Computed values

With r²SCAN, we obtain for Nb substituting for Co in D019 MoCo3 (1 in 18) a substitution energy of 0.84 eV. With vdW-DF-cx, we obtain for Sr2CdBi2 (Cmc21) (remark: doubtful: it includes the strain energy of another functional's geometry) a formation energy of -0.80 eV per atom.